Relaxed structures from a DFT study of an O vacancy near the interface of Si2N2O on Si(001)

They can include metastable forms and reference structures, such as a clean host or a free molecule. Learned potentials proposed many of the starting structures, and made any amorphous part.

A periodic cell (H8N50O24Si161, charge +1, net moment 1 μB), relaxed in r2SCAN:
243
Lattice="11.5491 0 0 0 11.5491 0 -0.0578 0.2343 28.0609" pbc="T T T"
O 7.337 7.478 0.084
N 11.371 0.224 0.169
N 3.551 3.264 0.337
Si 9.53 3.933 0.731
Si 6.57 11.479 0.683
Si 1.433 0.279 0.891
Si 5.133 3.681 0.927
Si 5.881 7.618 0.863
Si 1.38 7.697 0.888
Si 9.745 0.093 0.998
Si 10.495 7.791 0.991
Si 2.132 3.968 1.138
Si 1.927 9.75 2.024
Si 5.857 1.801 2.114
Si 9.642 5.869 2.103
Si 5.979 9.631 2.096
Si 9.573 2.064 2.249
Si 5.598 5.697 2.195
Si 9.786 9.662 2.254
Si 1.718 2.038 2.41
Si 1.949 5.932 2.365
Si 3.919 9.739 3.381
Si 3.848 1.903 3.497
Si 7.658 5.801 3.46
Si 7.669 1.981 3.595
Si 11.502 5.751 3.608
Si 7.808 9.606 3.568
Si 0.125 9.722 3.614
Si 11.404 2.025 3.743
Si 3.846 5.912 3.704
Si 3.859 3.866 4.884
Si 7.694 3.924 4.912
Si 0.014 7.746 4.924
Si 7.703 7.695 4.92
Si 3.889 7.883 4.925
Si 3.855 11.576 4.893
Si 7.727 11.57 4.915
Si -0.005 0.054 5.013
Si 11.505 3.926 5.06
Si 1.952 0.06 6.307
Si 1.955 3.883 6.287
Si 5.766 3.922 6.27
Si 9.568 3.918 6.349
Si 9.629 7.735 6.303
Si 1.948 7.775 6.285
Si 5.791 7.791 6.312
Si 5.785 11.596 6.268
Si 9.608 11.581 6.339
Si 5.778 1.992 7.631
Si 1.963 5.818 7.626
Si 1.944 1.985 7.669
Si 9.605 1.978 7.682
Si 5.758 5.833 7.655
Si 9.612 5.827 7.699
Si 1.921 9.688 7.671
Si 5.787 9.711 7.682
Si 9.602 9.663 7.692
Si 0.006 1.992 9.018
Si 3.862 2.008 9.023
Si 7.679 1.995 9.031
Si 0.033 5.792 8.996
Si 3.843 5.813 9.033
Si 7.677 5.826 9.042
Si 0 9.682 9.035
Si 3.85 9.703 9.04
Si 7.688 9.708 9.071
Si 0.024 7.713 10.338
Si 3.847 0.107 10.399
Si 7.679 0.107 10.426
Si 0.017 3.896 10.419
Si 3.835 3.902 10.436
Si 7.684 3.896 10.429
Si 3.843 7.747 10.361
Si 7.677 7.753 10.381
Si 0.004 11.632 10.384
Si 9.635 0.109 11.744
Si 5.749 7.723 11.725
Si 9.646 7.713 11.67
Si 1.925 7.753 11.723
Si 1.92 0.135 11.767
Si 5.746 0.12 11.795
Si 1.915 3.9 11.843
Si 5.754 3.885 11.806
Si 9.633 3.892 11.785
Si 1.908 9.71 13.023
Si 5.705 9.669 13.012
Si 9.648 9.656 12.959
Si 5.771 5.819 13.134
Si 9.606 5.845 13.108
Si 9.676 1.985 13.201
Si 1.938 5.877 13.153
Si 1.91 1.989 13.276
Si 5.736 2.015 13.265
Si 7.695 9.559 14.206
Si -0.024 9.822 14.349
Si 3.795 9.666 14.389
Si 7.745 1.954 14.541
Si 3.878 5.836 14.528
Si 7.694 5.782 14.505
Si 11.518 5.955 14.462
Si -0.007 2.036 14.709
Si 3.809 1.988 14.716
Si 7.679 11.383 15.595
Si 7.532 7.778 15.737
Si 11.505 7.965 15.736
Si 3.838 7.798 15.819
Si 7.803 3.89 15.947
Si 0.08 4.138 15.932
Si 3.825 11.442 15.914
Si 11.466 11.527 15.99
Si 3.819 4.027 16.058
Si 9.462 8.29 16.939
Si 5.871 10.697 16.9
Si 1.862 7.877 17.099
Si 5.846 3.725 17.246
Si 5.688 8.148 17.247
Si 9.377 11.213 17.18
Si 9.768 4.382 17.325
Si 1.875 11.134 17.282
Si 1.898 4.624 17.407
O 9.22 1.106 17.999
N 1.633 6.309 18.004
N 1.901 9.471 18.003
N 9.122 9.667 18.072
N 5.953 2.27 18.34
H 10.085 3.434 18.42
Si 9.897 6.515 18.5
H 7.599 6.833 18.458
N 2.052 0.68 18.644
O 1.821 3.471 18.599
N 6.23 4.805 18.613
Si 6.11 0.54 18.714
N 8.39 7.24 18.945
Si 5.494 6.212 19.351
Si 8.771 1.557 19.484
Si 6.505 3.391 19.548
Si 8.328 8.908 19.49
N 4.853 11.109 19.535
Si 1.864 2.178 19.571
N 3.959 5.864 19.741
Si 1.161 6.573 19.673
N 11.042 7.07 19.655
Si 1.608 9.457 19.7
Si 3.316 0.187 19.769
N 7.451 0.525 19.868
N 8.119 3.091 19.989
O 6.846 9.391 19.952
O 0.028 9.701 20.026
O 10.053 1.267 20.438
N 3.363 1.75 20.405
N 2.018 7.948 20.362
N 1.381 5.316 20.724
O 6.39 6.594 20.731
Si 10.857 8.425 20.742
Si 5.494 9.974 20.712
N 2.506 10.548 20.674
O 5.629 3.295 20.917
N 9.226 8.781 20.946
N 0.791 2.541 20.952
Si 3.11 5.486 21.067
Si 4.201 2.756 21.444
N 4.712 8.587 21.421
Si 7.452 0.358 21.574
Si 10.81 2.146 21.582
Si 8.359 3.31 21.701
Si 1.366 3.973 21.749
O 9.973 3.549 21.79
N 3.107 3.937 21.772
Si 3.052 8.09 21.789
N 5.954 11.169 21.93
Si 5.927 7.453 22.054
H 7.624 4.46 22.199
O -0.043 8.207 22.208
Si 2.338 10.702 22.341
N 8.652 10.993 22.342
N 7.954 1.792 22.498
N 3.047 6.532 22.455
Si 8.664 9.302 22.487
N 7.149 8.498 22.747
O 1.008 11.442 22.819
N 2.528 9.177 23.009
O 3.518 11.597 22.952
N 4.874 2.1 23.053
Si 5.065 0.276 23.176
N 10.692 1.464 23.197
H 5.79 2.55 23.182
Si 9.088 0.747 23.402
N 0.785 4.294 23.358
N 5.395 6.357 23.397
H 6.777 8.764 23.659
Si 11.08 8.083 23.767
Si 0.748 1.115 23.863
N 2.097 2.201 23.924
Si 3.772 5.978 23.913
O 7.943 6.086 23.857
N 9.725 9.155 23.916
N 10.502 6.515 23.95
Si 3.713 2.61 24.314
Si 11.27 5.088 24.33
N 3.464 4.323 24.432
Si 6.514 5.983 24.584
Si 1.81 3.817 24.724
Si 2.16 9.317 24.673
H 6.508 11.017 24.721
N 5.617 11.507 24.722
Si 9.187 5.954 24.834
N 0.84 8.17 24.885
H 1.678 10.645 24.898
N 8.51 11.594 24.926
N 9.855 4.361 25.002
O 6.555 4.49 25.226
N 3.239 6.815 25.338
Si 9.21 10.055 25.293
O 0.556 0.713 25.423
N 0.827 5.361 25.715
O 6.414 7.143 25.735
Si 1.549 6.91 25.821
O 3.371 9.324 25.808
N 4.128 1.996 25.885
Si 5.485 0.998 26.074
O 8.063 9.213 26.099
N 6.899 2.001 26.178
O 8.892 6.699 26.244
N 9.826 1.764 26.344
O 10.413 10.509 26.291
Si 8.292 1.019 26.41
N 1.658 3.154 26.356
Si 9.778 3.463 26.447
Si 11.003 0.489 26.551
Si 6.905 3.672 26.611
Si 7.671 7.723 26.588
Si 3.544 7.931 26.639
Si 2.97 2.362 27.138
Si 0.849 4.359 27.263
N 8.398 3.922 27.375
N 1.992 7.539 27.374
O 5.5 11.664 27.438
O 5.798 4.267 27.583
H 10.025 8.16 27.642
N 10.812 4.047 27.674
O 4.697 8 27.734
O 2.47 0.935 27.78
N 8.175 0.296 28.02

A periodic cell (H8N50O24Si161, charge +2), relaxed in r2SCAN:
243
Lattice="11.5491 0 0 0 11.5491 0 -0.0578 0.2343 28.0609" pbc="T T T"
O 7.348 7.479 0.08
N 11.373 0.218 0.166
N 3.555 3.261 0.344
Si 9.531 3.925 0.729
Si 6.579 11.47 0.684
Si 1.434 0.273 0.894
Si 5.141 3.676 0.924
Si 5.896 7.615 0.87
Si 1.38 7.693 0.889
Si 9.745 0.087 0.994
Si 10.492 7.787 0.992
Si 2.135 3.962 1.146
Si 1.923 9.745 2.027
Si 5.855 1.794 2.113
Si 9.635 5.864 2.1
Si 5.981 9.628 2.102
Si 9.566 2.057 2.248
Si 5.6 5.692 2.194
Si 9.781 9.657 2.255
Si 1.713 2.032 2.414
Si 1.943 5.928 2.368
Si 3.914 9.736 3.382
Si 3.843 1.897 3.497
Si 7.652 5.795 3.465
Si 7.661 1.976 3.599
Si 11.492 5.749 3.606
Si 7.805 9.604 3.575
Si 0.117 9.719 3.615
Si 11.394 2.021 3.743
Si 3.842 5.907 3.702
Si 3.846 3.862 4.885
Si 7.676 3.917 4.92
Si -0.002 7.744 4.922
Si 7.69 7.691 4.923
Si 3.877 7.879 4.924
Si 3.842 11.572 4.896
Si 7.712 11.567 4.922
Si 11.528 0.052 5.013
Si 11.487 3.924 5.058
Si 1.934 0.059 6.306
Si 1.935 3.883 6.283
Si 5.743 3.914 6.282
Si 9.613 7.732 6.303
Si 1.931 7.774 6.281
Si 5.774 7.788 6.314
Si 5.765 11.592 6.275
Si 9.593 11.579 6.343
Si 9.552 3.915 6.352
Si 5.744 1.983 7.649
Si 1.937 5.819 7.621
Si 1.914 1.987 7.665
Si 9.582 1.976 7.685
Si 5.731 5.832 7.658
Si 9.589 5.826 7.698
Si 1.897 9.686 7.668
Si 5.762 9.706 7.687
Si 9.581 9.66 7.692
Si 3.813 2.003 9.037
Si 7.655 1.99 9.036
Si 11.529 1.991 9.022
Si 0.009 5.794 8.995
Si 3.81 5.818 9.032
Si 7.652 5.826 9.04
Si 3.82 9.7 9.042
Si 11.526 9.678 9.036
Si 7.665 9.706 9.07
Si -0.006 7.712 10.342
Si 3.781 0.094 10.411
Si 7.649 0.102 10.43
Si -0.01 3.9 10.417
Si 3.795 3.911 10.436
Si 7.656 3.897 10.425
Si 3.799 7.749 10.367
Si 7.648 7.753 10.381
Si 11.521 11.626 10.386
Si 1.882 7.747 11.742
Si 5.713 7.735 11.716
Si 9.614 7.712 11.673
Si 5.696 0.143 11.771
Si 9.609 0.102 11.751
Si 1.878 3.902 11.85
Si 5.72 3.9 11.794
Si 9.605 3.894 11.779
Si 1.855 11.641 11.809
Si 9.599 9.648 12.973
Si 5.618 9.7 12.973
Si 5.732 5.833 13.125
Si 9.575 5.845 13.107
Si 1.797 9.661 13.104
Si 5.7 2.034 13.248
Si 9.656 1.988 13.191
Si 1.895 5.877 13.174
Si 1.893 1.981 13.266
Si 7.606 9.635 14.148
Si 3.739 9.676 14.389
Si 7.715 1.993 14.51
Si 3.849 5.838 14.532
Si 7.662 5.807 14.494
Si 11.467 5.925 14.49
Si 11.394 9.729 14.481
Si -0.015 2.01 14.683
Si 3.789 1.994 14.711
Si 7.352 7.849 15.63
Si 7.634 11.436 15.571
Si 3.777 7.807 15.808
Si 7.787 3.92 15.932
Si 0.118 4.085 15.919
Si 11.319 7.83 15.936
Si 3.798 11.454 15.909
Si 11.455 11.539 16.006
Si 3.832 4.025 16.057
Si 5.843 10.737 16.901
Si 9.127 8.419 16.993
Si 1.817 7.867 17.115
Si 9.359 11.361 17.138
Si 5.858 3.738 17.258
Si 9.803 4.356 17.274
Si 5.615 8.184 17.259
Si 1.869 11.137 17.296
Si 1.929 4.603 17.41
O 9.189 1.241 17.965
N 1.671 6.283 18.02
N 1.897 9.464 18.003
N 9.076 9.838 18.059
N 5.967 2.295 18.358
Si 10.117 6.479 18.424
H 7.791 6.872 18.368
H 10.081 3.561 18.492
N 8.623 7.445 18.535
O 1.841 3.466 18.607
N 6.267 4.83 18.612
Si 6.121 0.562 18.725
N 2.069 0.679 18.654
Si 5.533 6.235 19.348
Si 8.778 1.601 19.488
Si 8.387 9.031 19.475
N 4.878 11.112 19.549
Si 1.889 2.176 19.584
Si 6.52 3.417 19.565
N 11.112 7.058 19.647
Si 1.246 6.557 19.694
Si 1.629 9.452 19.704
Si 3.337 0.186 19.778
N 4.015 5.881 19.79
N 7.48 0.535 19.859
O 6.881 9.391 19.935
N 8.131 3.121 20.011
O 0.04 9.682 20.018
O 10.08 1.292 20.407
N 3.394 1.753 20.405
N 2.059 7.95 20.369
N 1.424 5.307 20.746
O 6.492 6.642 20.681
Si 10.888 8.408 20.745
Si 5.524 9.974 20.719
N 2.519 10.544 20.669
O 5.648 3.313 20.932
N 9.241 8.735 20.917
N 0.82 2.539 20.959
Si 3.155 5.477 21.103
N 4.754 8.576 21.413
Si 4.232 2.744 21.462
Si 7.491 0.353 21.569
Si 10.834 2.146 21.579
Si 8.382 3.31 21.727
O 9.997 3.549 21.793
N 3.14 3.926 21.793
Si 1.4 3.96 21.771
Si 3.094 8.088 21.802
N 6.001 11.156 21.936
Si 5.977 7.444 22.04
H 7.646 4.449 22.246
O -0.024 8.184 22.204
Si 2.365 10.701 22.339
N 8.71 10.981 22.305
N 7.988 1.778 22.495
N 3.07 6.534 22.475
Si 8.7 9.293 22.48
N 7.193 8.485 22.74
O 1.035 11.433 22.824
O 3.555 11.613 22.89
N 2.57 9.181 23.013
N 4.912 2.092 23.071
Si 5.097 0.268 23.176
N 10.72 1.455 23.186
H 5.823 2.55 23.207
Si 9.123 0.729 23.396
N 0.809 4.286 23.368
N 5.429 6.343 23.375
H 6.855 8.699 23.678
Si 11.107 8.072 23.774
Si 0.774 1.11 23.866
N 2.124 2.194 23.927
Si 3.802 5.975 23.926
O 7.971 6.081 23.856
N 9.755 9.149 23.905
N 10.526 6.508 23.957
Si 3.737 2.605 24.328
Si 11.293 5.08 24.34
N 3.489 4.32 24.44
Si 6.54 5.968 24.577
Si 1.833 3.814 24.738
Si 2.19 9.317 24.678
N 5.59 11.48 24.736
Si 9.209 5.946 24.841
H 6.36 10.825 24.8
N 0.873 8.166 24.88
H 1.713 10.648 24.896
N 8.53 11.58 24.905
N 9.876 4.353 25.003
O 6.571 4.476 25.215
N 3.269 6.812 25.347
Si 9.226 10.046 25.284
O 0.568 0.704 25.421
N 0.849 5.357 25.721
O 6.429 7.13 25.724
Si 1.575 6.905 25.826
O 3.397 9.32 25.813
N 4.143 1.994 25.898
Si 5.491 0.985 26.082
O 8.069 9.198 26.07
N 6.906 1.986 26.162
O 8.907 6.69 26.248
N 9.834 1.752 26.331
O 10.426 10.496 26.285
Si 8.3 1.004 26.394
N 1.668 3.146 26.36
Si 9.788 3.449 26.446
Si 11.012 0.479 26.549
Si 6.913 3.656 26.605
Si 7.682 7.713 26.585
Si 3.562 7.93 26.65
Si 2.978 2.355 27.148
Si 0.857 4.35 27.271
N 8.405 3.909 27.367
N 2.007 7.539 27.376
O 5.51 11.645 27.437
O 5.801 4.248 27.573
H 10.023 8.166 27.642
N 10.818 4.035 27.675
O 4.717 8 27.739
O 2.476 0.928 27.786
N 8.181 0.285 28.007

A periodic cell (H8N50O24Si161), relaxed in r2SCAN:
243
Lattice="11.5491 0 0 0 11.5491 0 -0.0578 0.2343 28.0609" pbc="T T T"
O 7.337 7.483 0.092
N 11.371 0.228 0.168
N 3.549 3.268 0.334
Si 9.531 3.938 0.731
Si 6.567 11.484 0.682
Si 1.433 0.285 0.889
Si 5.13 3.683 0.93
Si 5.875 7.62 0.86
Si 1.38 7.701 0.888
Si 9.745 0.098 0.998
Si 10.496 7.796 0.992
Si 2.129 3.974 1.133
Si 1.928 9.755 2.023
Si 5.856 1.803 2.115
Si 9.644 5.874 2.102
Si 5.977 9.634 2.094
Si 9.576 2.069 2.249
Si 5.598 5.701 2.196
Si 9.788 9.666 2.254
Si 1.72 2.044 2.408
Si 1.951 5.936 2.364
Si 3.92 9.744 3.381
Si 3.849 1.907 3.497
Si 7.661 5.807 3.457
Si 7.671 1.985 3.594
Si 11.505 5.756 3.607
Si 7.809 9.61 3.565
Si 0.128 9.726 3.614
Si 11.407 2.029 3.743
Si 3.846 5.917 3.704
Si 3.864 3.871 4.884
Si 7.702 3.93 4.907
Si 7.708 7.7 4.92
Si 0.019 7.75 4.925
Si 3.893 7.887 4.926
Si 3.859 11.581 4.894
Si 7.732 11.573 4.913
Si 0 0.059 5.013
Si 11.511 3.93 5.059
Si 1.957 0.064 6.308
Si 5.791 0.051 6.266
Si 1.96 3.886 6.287
Si 5.775 3.93 6.264
Si 9.575 3.923 6.348
Si 9.635 7.738 6.304
Si 1.954 7.779 6.287
Si 5.797 7.795 6.311
Si 9.613 11.584 6.339
Si 5.793 2.002 7.623
Si 1.972 5.82 7.628
Si 1.954 1.99 7.668
Si 9.614 1.983 7.681
Si 5.768 5.836 7.654
Si 9.62 5.83 7.7
Si 1.93 9.692 7.673
Si 5.796 9.715 7.681
Si 9.61 9.667 7.693
Si 0.015 1.996 9.017
Si 3.88 2.018 9.011
Si 7.688 2 9.03
Si 0.042 5.795 8.999
Si 3.854 5.815 9.032
Si 7.686 5.829 9.045
Si 0.009 9.686 9.038
Si 3.861 9.708 9.04
Si 7.696 9.711 9.072
Si 0.035 7.716 10.341
Si 0.017 0.088 10.385
Si 3.87 0.122 10.384
Si 7.691 0.112 10.425
Si 0.028 3.897 10.422
Si 3.849 3.903 10.436
Si 7.696 3.898 10.433
Si 3.856 7.748 10.359
Si 7.688 7.756 10.385
Si 9.645 0.112 11.745
Si 1.95 0.157 11.745
Si 5.759 7.721 11.728
Si 9.657 7.716 11.675
Si 1.941 7.759 11.72
Si 5.758 0.119 11.795
Si 1.929 3.904 11.842
Si 5.766 3.882 11.812
Si 9.645 3.894 11.791
Si 1.95 9.739 12.988
Si 5.729 9.666 13.014
Si 9.669 9.663 12.96
Si 5.787 5.816 13.141
Si 9.619 5.846 13.113
Si 9.684 1.984 13.207
Si 1.948 5.879 13.151
Si 1.915 1.994 13.279
Si 5.75 2.008 13.271
Si 7.715 9.535 14.212
Si 0.036 9.854 14.3
Si 3.815 9.661 14.386
Si 3.888 5.837 14.529
Si 7.709 5.775 14.515
Si -0.014 5.971 14.463
Si 7.755 1.941 14.555
Si -0.003 2.047 14.72
Si 3.816 1.985 14.718
Si 7.697 11.359 15.597
Si 0.002 8.024 15.669
Si 3.861 7.795 15.829
Si 7.608 7.767 15.755
Si 0.05 4.157 15.943
Si 3.836 11.435 15.916
Si 7.82 3.878 15.958
Si 11.465 11.519 15.981
Si 3.812 4.028 16.059
Si 9.589 8.23 16.927
Si 5.886 10.678 16.896
Si 1.863 7.878 17.086
Si 5.846 3.717 17.238
Si 5.729 8.129 17.239
Si 9.379 11.136 17.195
Si 1.873 11.13 17.273
Si 9.752 4.396 17.373
Si 1.878 4.633 17.403
O 9.224 1.041 18.007
N 1.611 6.317 17.997
N 1.898 9.472 18.001
N 9.126 9.602 18.077
N 5.951 2.254 18.329
H 10.079 3.347 18.371
Si 9.826 6.577 18.48
H 7.584 6.833 18.48
N 2.048 0.678 18.638
O 1.811 3.469 18.593
N 6.215 4.786 18.613
Si 6.11 0.526 18.706
N 8.305 7.144 19.12
Si 5.488 6.197 19.354
Si 8.771 1.535 19.476
Si 6.501 3.374 19.537
Si 8.308 8.832 19.499
N 4.846 11.104 19.529
Si 1.857 2.175 19.561
N 3.939 5.849 19.705
Si 1.118 6.578 19.666
N 11.015 7.068 19.673
Si 1.598 9.454 19.696
Si 3.311 0.183 19.762
N 7.44 0.521 19.872
N 8.116 3.075 19.979
O 6.839 9.387 19.964
O 0.026 9.709 20.036
O 10.046 1.256 20.446
N 3.353 1.746 20.403
N 2.006 7.944 20.358
N 1.373 5.316 20.712
Si 10.845 8.424 20.739
Si 5.489 9.969 20.706
N 2.502 10.547 20.673
O 6.312 6.542 20.785
N 0.785 2.538 20.95
O 5.627 3.278 20.911
Si 3.1 5.487 21.041
N 9.224 8.799 20.961
Si 4.192 2.757 21.431
N 4.696 8.595 21.429
Si 7.438 0.359 21.573
Si 10.804 2.144 21.578
Si 8.353 3.31 21.685
Si 1.358 3.977 21.735
O 9.967 3.546 21.789
N 3.101 3.94 21.765
Si 3.038 8.088 21.779
N 5.938 11.172 21.927
Si 5.901 7.455 22.069
H 7.62 4.463 22.18
O -0.045 8.222 22.213
Si 2.331 10.699 22.337
N 3.047 6.527 22.442
N 8.628 10.995 22.36
N 7.943 1.798 22.498
Si 8.65 9.301 22.485
N 7.131 8.5 22.756
O 1.001 11.439 22.82
N 4.863 2.1 23.047
N 2.515 9.172 23.008
O 3.505 11.589 22.972
Si 5.054 0.276 23.172
N 10.684 1.465 23.199
H 5.781 2.546 23.169
Si 9.075 0.753 23.399
N 0.778 4.297 23.354
N 5.379 6.37 23.426
H 6.749 8.791 23.656
Si 11.07 8.09 23.762
Si 0.739 1.114 23.858
N 2.089 2.2 23.924
Si 3.758 5.978 23.906
O 7.931 6.089 23.867
N 10.495 6.519 23.948
N 9.712 9.156 23.923
Si 3.706 2.611 24.306
Si 11.262 5.091 24.324
N 3.454 4.323 24.431
Si 6.504 5.99 24.598
Si 1.802 3.814 24.715
Si 2.15 9.316 24.668
H 6.533 11.062 24.702
N 5.622 11.516 24.718
Si 9.181 5.96 24.834
N 0.827 8.175 24.89
H 1.671 10.643 24.902
N 8.505 11.601 24.934
N 9.848 4.366 25.004
O 6.546 4.494 25.235
N 3.223 6.813 25.337
Si 9.204 10.059 25.294
O 0.551 0.717 25.422
N 0.814 5.367 25.716
Si 1.536 6.915 25.82
O 6.413 7.144 25.755
O 3.365 9.322 25.805
N 4.125 1.999 25.881
Si 5.482 1.003 26.07
O 8.062 9.22 26.114
N 6.896 2.006 26.186
O 8.895 6.706 26.248
O 10.407 10.514 26.295
Si 8.29 1.024 26.413
N 9.823 1.77 26.351
N 1.653 3.158 26.354
Si 9.775 3.469 26.447
Si 10.999 0.493 26.55
Si 6.902 3.677 26.616
Si 7.674 7.729 26.596
Si 3.537 7.929 26.634
Si 2.967 2.367 27.131
Si 0.846 4.366 27.257
N 8.396 3.927 27.378
N 1.986 7.541 27.374
O 5.498 11.669 27.436
O 5.799 4.273 27.592
H 10.028 8.166 27.643
N 10.81 4.052 27.675
O 4.689 7.998 27.733
O 2.469 0.941 27.778
N 8.173 0.301 28.024

A periodic cell (H8N50O24Si161, charge +2), relaxed in HSE06:
243
Lattice="11.5491 0 0 0 11.5491 0 -0.0578 0.2343 28.0609" pbc="T T T"
O 7.332 7.488 0.073
N 11.374 0.212 0.162
N 3.562 3.251 0.348
Si 9.548 3.918 0.739
Si 6.583 11.482 0.685
Si 1.433 0.27 0.892
Si 5.142 3.667 0.942
Si 5.884 7.616 0.864
Si 1.376 7.685 0.893
Si 9.751 0.086 0.991
Si 10.49 7.78 1.011
Si 2.145 3.953 1.147
Si 1.917 9.741 2.03
Si 5.86 1.79 2.132
Si 9.64 5.855 2.115
Si 5.978 9.632 2.097
Si 5.598 5.693 2.2
Si 9.574 2.051 2.255
Si 9.781 9.659 2.26
Si 1.717 2.026 2.415
Si 1.946 5.922 2.369
Si 3.912 9.736 3.381
Si 3.844 1.893 3.503
Si 7.651 5.791 3.47
Si 7.669 1.975 3.608
Si 11.497 5.745 3.612
Si 7.802 9.604 3.575
Si 0.117 9.717 3.619
Si 11.401 2.019 3.749
Si 3.842 5.907 3.707
Si 3.847 3.859 4.887
Si 7.678 3.917 4.926
Si -0.002 7.741 4.923
Si 7.69 7.69 4.924
Si 3.875 7.881 4.925
Si 3.841 11.569 4.9
Si 7.713 11.564 4.926
Si 11.531 0.05 5.017
Si 11.491 3.921 5.064
Si 1.935 0.057 6.311
Si 1.938 3.881 6.287
Si 5.744 3.912 6.284
Si 9.614 7.731 6.304
Si 1.931 7.775 6.283
Si 5.774 7.787 6.314
Si 5.766 11.591 6.277
Si 9.595 11.577 6.345
Si 9.554 3.914 6.356
Si 1.938 5.819 7.623
Si 1.915 1.985 7.668
Si 5.744 1.981 7.651
Si 9.583 1.974 7.688
Si 5.731 5.831 7.659
Si 9.589 5.826 7.701
Si 1.897 9.685 7.671
Si 5.762 9.705 7.688
Si 9.582 9.658 7.694
Si -0.019 1.99 9.024
Si 3.813 2.002 9.038
Si 7.655 1.989 9.037
Si 0.01 5.793 8.996
Si 3.81 5.818 9.034
Si 7.651 5.825 9.041
Si 3.819 9.7 9.042
Si 11.526 9.678 9.038
Si 7.665 9.705 9.071
Si -0.005 7.711 10.342
Si 3.779 0.094 10.41
Si 7.648 0.1 10.431
Si -0.01 3.899 10.419
Si 3.793 3.91 10.436
Si 7.654 3.897 10.427
Si 3.798 7.75 10.367
Si 7.647 7.753 10.382
Si 11.521 11.626 10.388
Si 1.882 7.746 11.743
Si 5.711 7.738 11.715
Si 9.615 7.711 11.672
Si 5.693 0.145 11.77
Si 9.608 0.102 11.751
Si 5.717 3.9 11.794
Si 9.604 3.893 11.779
Si 1.855 11.638 11.81
Si 1.878 3.901 11.851
Si 9.599 9.647 12.971
Si 5.614 9.703 12.972
Si 5.727 5.836 13.121
Si 9.574 5.845 13.106
Si 1.795 9.66 13.106
Si 5.696 2.034 13.246
Si 9.654 1.987 13.191
Si 1.895 5.877 13.175
Si 1.892 1.979 13.264
Si 7.604 9.641 14.141
Si 3.736 9.674 14.391
Si 7.711 1.996 14.508
Si 3.848 5.839 14.534
Si 7.656 5.814 14.484
Si 11.467 5.923 14.489
Si 11.392 9.727 14.482
Si -0.017 2.006 14.681
Si 3.786 1.99 14.711
Si 7.344 7.857 15.62
Si 7.63 11.437 15.569
Si 3.778 7.809 15.812
Si 7.774 3.931 15.921
Si 0.119 4.081 15.915
Si 11.321 7.828 15.934
Si 3.794 11.449 15.912
Si 11.454 11.536 16.006
Si 3.828 4.022 16.054
Si 5.841 10.726 16.899
Si 9.116 8.432 16.986
Si 1.815 7.864 17.121
Si 9.356 11.365 17.135
Si 9.792 4.368 17.246
Si 5.854 3.734 17.259
Si 5.62 8.181 17.258
Si 1.866 11.13 17.303
Si 1.924 4.597 17.411
O 9.191 1.238 17.969
N 1.66 6.277 18.016
N 1.891 9.46 18.009
N 9.072 9.845 18.053
N 5.971 2.29 18.352
Si 10.12 6.492 18.408
H 7.794 6.889 18.359
H 10.022 3.595 18.485
N 8.627 7.457 18.522
O 1.839 3.452 18.601
N 6.255 4.821 18.616
Si 6.121 0.558 18.721
N 2.064 0.668 18.665
Si 5.526 6.226 19.352
Si 8.774 1.596 19.489
Si 8.387 9.039 19.468
N 4.879 11.112 19.545
Si 1.885 2.171 19.589
Si 6.516 3.406 19.563
N 11.111 7.062 19.633
Si 1.245 6.554 19.69
Si 1.631 9.45 19.71
Si 3.336 0.18 19.78
N 4.001 5.894 19.78
N 7.477 0.531 19.857
O 6.881 9.393 19.928
N 8.127 3.115 20.01
O 0.046 9.682 20.032
O 10.073 1.29 20.409
N 3.385 1.745 20.411
N 2.054 7.944 20.368
N 1.422 5.306 20.743
O 6.477 6.635 20.682
Si 10.888 8.404 20.74
Si 5.526 9.976 20.717
N 2.536 10.531 20.679
O 5.641 3.301 20.925
N 9.242 8.742 20.908
N 0.813 2.541 20.958
Si 3.149 5.479 21.094
N 4.754 8.578 21.411
Si 4.223 2.742 21.459
Si 7.487 0.351 21.566
Si 10.829 2.142 21.578
Si 8.379 3.299 21.724
O 9.991 3.54 21.792
N 3.135 3.928 21.785
Si 1.397 3.959 21.773
Si 3.096 8.087 21.793
N 5.993 11.163 21.931
Si 5.969 7.442 22.039
H 7.642 4.437 22.245
O -0.044 8.157 22.201
N 8.697 10.976 22.309
Si 2.372 10.694 22.35
N 7.989 1.77 22.491
N 3.082 6.532 22.465
Si 8.696 9.289 22.473
N 7.187 8.485 22.728
O 1.048 11.445 22.814
O 3.558 11.586 22.942
N 2.558 9.166 23.008
N 4.897 2.093 23.058
Si 5.1 0.272 23.181
N 10.719 1.445 23.18
H 5.806 2.548 23.191
Si 9.123 0.725 23.391
N 0.804 4.29 23.37
N 5.428 6.346 23.381
H 6.827 8.737 23.647
Si 11.096 8.062 23.772
Si 0.775 1.112 23.861
N 2.116 2.205 23.922
Si 3.801 5.975 23.922
O 7.968 6.071 23.859
N 9.752 9.148 23.896
N 10.517 6.503 23.977
Si 3.73 2.605 24.323
Si 11.288 5.077 24.348
N 3.487 4.321 24.433
Si 6.54 5.982 24.585
Si 1.832 3.821 24.738
Si 2.176 9.298 24.673
H 6.545 11.032 24.725
N 5.646 11.506 24.725
Si 9.2 5.936 24.853
N 0.862 8.151 24.875
H 1.682 10.627 24.878
N 8.532 11.582 24.907
N 9.877 4.351 25.016
O 6.576 4.502 25.25
N 3.258 6.814 25.341
Si 9.232 10.046 25.28
O 0.571 0.701 25.414
N 0.856 5.343 25.72
O 6.429 7.157 25.713
Si 1.568 6.897 25.823
O 3.374 9.316 25.813
N 4.143 1.99 25.889
Si 5.504 1 26.077
O 8.093 9.198 26.078
N 6.92 1.997 26.166
N 9.842 1.75 26.329
O 8.889 6.681 26.254
O 10.432 10.5 26.273
Si 8.309 1.01 26.402
N 1.68 3.145 26.357
Si 11.017 0.478 26.544
Si 9.797 3.446 26.457
Si 6.927 3.663 26.622
Si 7.68 7.721 26.584
Si 3.547 7.928 26.649
Si 2.984 2.352 27.148
Si 0.868 4.34 27.27
N 8.421 3.902 27.384
N 1.995 7.532 27.374
O 5.516 11.675 27.441
O 5.822 4.234 27.605
N 10.83 4.028 27.682
O 4.698 7.989 27.74
H 10.014 8.143 27.663
O 2.473 0.931 27.788
N 8.186 0.293 28.011
